Simulation summary

When Cl at the O position in monoclinic ZrO2 (space group P21/c, No. 14) (O site type: 3 × Zr at mean 2.09 Å, spin polarization 1 μB at q = 0 and 0 μB at q = -1) is calculated with DFT (r2SCAN) (remark: one charge would lose its carrier to a band; such energies were too low in their lab check), the E_opt (vertical), electron photoionization to the conduction band from charge -1 is 0.30 eV.
We ran hybrid DFT (HSE06) on Hf at the In position adjacent to a vacancy on the O sublattice in bixbyite In2O3 (space group Ia-3, No. 206) (In site type: 6 × O at mean 2.19 Å, spin polarization 0 μB at q = +3 and 1 μB at q = +2) (remark: the pair isn't bound at some charges; such energies were too low in their lab check) and found that its E_opt (vertical), electron photoionization to the conduction band from charge +2 is 0.96 eV.